Simulation summary

At the PBEsol on r2SCAN geometries level, interstitially incorporated Al in amorphous TiB₂ (geometry-optimized from the largest cavities, site average) (remark: the same calculation in r2SCAN missed its lab check; a learned potential made the glass; the glass settled further at some sites; other atoms move most in some hops; single hops understate the barrier to diffusion) shows a migration barrier of the lowest-energy single hop, relative to its starting site of 2.29 eV and a solution energy at the transition state of the lowest-barrier hop (bulk Al reference) of 1.98 eV.

According to r²SCAN, an In atom (bonded to 6 O; to 5 O without the defect; 2.50 Å from the defect) at interstitial H (charge -1; as a hydroxyl; nearest metals In at 2.5 Å, Ga at 2.5 Å, Ga at 2.6 Å, Zn at 2.6 Å and In at 3.1 Å) in amorphous InGaZnO4 of low density (5.53 g/cm³) (remark: such values missed their lab check, which had only other elements; a learned potential made the glass; metals trap two of the electrons, and in HSE06 such forms are almost never as stable as charge +1; includes a lasting rearrangement of the glass) has a ¹¹⁵In quadrupole coupling C_Q (eQV_zz/h) of 175 MHz and an asymmetry ηQ of the quadrupole coupling tensor of 0.42.

At the r2SCAN with semicore states level, an O atom (bonded to 2 In, 1 Ga and 1 Zn at 1.90 to 2.25 Å) in amorphous In-Ga-Zn-O (In:Ga:Zn = 2:1:1) (defect-free, melt-quenched sample 6) (remark: such values missed their lab check; a learned potential made the glass) shows a ¹⁷O quadrupole coupling C_Q (eQV_zz/h) of -2.68 MHz.

At the r²SCAN level, a vacancy–H defect pair (V_O–Hᵢ) in baddeleyite (zirconium oxide) (-1 charge state, on the oxygen site with 4 zirconium neighbors between 2.15 and 2.27 Å) shows a Bader atomic charge at a single Zr site (distance to defect centre: 2.9 Å) of 2.17 e, a Bader atomic charge at a single O site (distance to defect centre: 2.9 Å) of -1.32 e, a Bader atomic charge at a single O site (distance to defect centre: 3.0 Å) of -1.37 e, a Bader atomic charge at a single O site (distance to defect centre: 3.1 Å) of -1.30 e, an O QTAIM charge (single atom, 3.2 Å from the defect centre, lower-valued of 2 site types there) of -1.38 e and a partial charge q from Bader analysis of one O atom 3.2 Å away from the defect center, the higher in signed value of 2 types there of -1.29 e.